Calculated properties

[r²SCAN] intragranular diffusion of Li in bulk Rh (remark: this method missed its lab check): diffusion barrier of the Li_RhV_Rh pair = 1.68 eV, migration barrier of the Li interstitial or interstitialcy = 1.66 eV